rhombohedral La2SbSe (space group R-3m, no. 166) by the RPA on formation and cohesion (on r2SCAN's orbitals) => energy of formation from the elements within the RPA -1.75 eV per atom